DFT results

Crystal  Symmetry  Theory  Result
C22H18Cr2HgO10  P-1  r²SCAN+rVV10 shifted to the HSE06 gap  n_∞ 1.93; high-frequency dielectric constant 3.72; n at 589 nm 2.03; birefringence in the long-wavelength limit 0.231; birefringence Δn at 589 nm 0.352; V_d 9.9
B3 BeSe  -  DFT (r2SCAN)  average electron effective mass 0.36 m₀